Simulation summary

BEEF-vdW gives NiPtAl4 [P4/mmm] (remark: doubtful) a max. Γ phonon freq. (computed cell) of 343.6 cm^-1.